Calculated properties

| crystal | symmetry | method | remark | result |
|---|---|---|---|---|
| CrIr$_{3}$ | #221 | r2SCAN meta-GGA | - | scattering efficiency of the strongest Raman-active phonon 0 ×10⁻⁹ per cm per sr; total Raman scattering efficiency S 0 ×10⁻⁹ per cm per sr |
| Nb$_{4}$CoP | #124 | r2SCAN meta-GGA | - | λ$_{ep}$ 0.56; percentage of the electron-phonon coupling constant λ from the three lowest branches 10 %; superconducting critical temperature T$_{c}$ 2.6 K; anisotropic superconducting transition temperature 2.6 K; McMillan superconducting critical temperature 2.9 K; critical temperature T$_{c}$ estimated with the Allen–Dynes equation 3.0 K |
| cubic rubidium magnesium fluoride | - | r2SCAN meta-GGA | without LO-TO splitting | highest optical phonon frequency at Γ 405 cm-1 |
| double perovskite Sr$_{2}$NdBiO$_{6}$ | - | r2SCAN meta-GGA | 4f levels left out | energy above the convex hull 0.0 meV atom⁻¹; ρ 6.65 g/cc; energy of formation including the spin-orbit interaction -2.543 eV atom⁻¹ |